DFT results

Compound & Case & Method & Remark & Result \\
\hline
loss of one H atom from adsorbed AlHCl to the Al/Ru-terminated RuAl(110) surface, leaving AlCl* and H* & - & rev-vdW-DF2 & this method missed its lab check; the top lies below the separated reactants or products & forward activation barrier from the adsorbed reactant 0.03 eV \\
the reaction AlH(dmap)* → Al(dmap)* + H* on Al-terminated NiAl(100) & dmap: 1-dimethylamino-2-propoxide & rev-vdW-DF2 & this method missed its lab check & forward activation barrier from the adsorbed reactant 0.38 eV \\
CH2C(O)CCHC(ads) → CHC(O)CCHC(ads) + H(ads) on the Ir(100) surface & - & r2SCAN+rVV10//rev-vdW-DF2 & the same calculation in rev-vdW-DF2 missed its lab check & forward activation barrier from the adsorbed reactant 0.38 eV \\
reaction MoCp2Cl2* → Mo(cyclo[CCHCHCHCH])CpCl2* + H* on Mo(110) precovered with 5.7 CH3 per nm² & periodic surface cell of 1.75 square nanometres & rev-vdW-DF2 & this method missed its lab check on clean surfaces' barriers; an adsorbed state may be short-lived & forward activation barrier from the adsorbed reactant 0.24 eV \\
cleavage of CH3CHCH3* into CH3CCH3* and H* on the Al/Cu-terminated (101) surface of θ-phase CuAl2 & - & rev-vdW-DF2 & this method missed its lab check & forward activation barrier from the adsorbed reactant 1.26 eV \\
the reaction CHNH* → CH* + NH* on Al-terminated Ni2Al3(10-11) & - & RPBE//rev-vdW-DF2 & - & forward activation barrier from the adsorbed reactant 1.41 eV \\
SiH3CH3(ads) → SiH2CH3(ads) + H(ads) on Si-terminated CoSi2(111), CO-precovered at 3.6 nm⁻² & periodic surface cell of 1.12 square nanometres & RPBE//rev-vdW-DF2 & the reactant is unbound in this method, so this means little & forward activation barrier from the adsorbed reactant 0.71 eV \\
reaction Ru(CH2CHCH2)2(cod)* → Ru(CH2CHCH2)(CH2CHCH)(cod)* + H* on Ru(0001) precovered with 10.1 H per nm² & 1.59 nm² cell, cod: 1,5-cyclooctadiene & rev-vdW-DF2 & this method missed its lab check on clean surfaces' barriers; the search may have missed a lower arrangement of the layer; the barrier may be too low, as DFT didn't follow the whole path & forward activation barrier from the adsorbed reactant 0.30 eV; transition-state energy relative to that on the clean surface, both referenced to the gas phase 0.31 eV \\
the reaction HCO* → CH* + O* on Ni-terminated δ-Ni2Si(100) (axes b < a < c) precovered with 15.3 Si per nm² & 1.05 nm² cell & r2SCAN+rVV10//rev-vdW-DF2 & the same calculation in rev-vdW-DF2 missed its lab check on clean surfaces' barriers & forward activation barrier from the adsorbed reactant 0.67 eV; activation barrier for the back reaction starting from separately adsorbed products 2.60 eV; transition-state energy relative to that on the clean surface, both referenced to the gas phase -0.77 eV \\
CHCHCHCHCHCH(ads) → CHCHCHCHCCH(ads) + H(ads) on the W(110) surface & - & r2SCAN+rVV10//rev-vdW-DF2 & the same calculation in rev-vdW-DF2 missed its lab check & forward activation barrier from the adsorbed reactant 0.13 eV \\
the reaction Rh(C2H4)2(acac)* → Rh(CH3C(O)CHC(CH2)O)(C2H4)2* + H* on Rh(111) precovered with 6.4 CH3 per nm² & 1.57 nm² cell, acac: acetylacetonate & RPBE//rev-vdW-DF2 & the barrier may be too high, as the path starts above the reactants' lowest state; the reactant is unbound in this method, so this means little & forward activation barrier from the adsorbed reactant 2.74 eV \\
formation of Pt(acac)* and CH3C(O)CHC(CH2)O* from the adsorbed acetylacetonato complex Pt(CH3C(O)CHC(CH2)O)(acac) on Pt(111) & acac: acetylacetonate & r2SCAN+rVV10//rev-vdW-DF2 & the same calculation in rev-vdW-DF2 missed its lab check; DFT didn't follow the whole path; the saddle is mainly another motion than the bond's breaking & forward activation barrier from the adsorbed reactant 1.15 eV \\